## triclinic C16H11AgF2N3O2P (space group P-1, no. 2)
DFT-HSE06 results
theoretical electronic band gap: 2.63 eV